Task: estimate the r²SCAN result for Bi2Ti2O7 [P2_12_12_1].
Answer: net magnetization 0.0 μB per atom

Task: estimate the r²SCAN result for Ac2HfS5 [Pnma].
Answer: net magnetization 0.0 μB per atom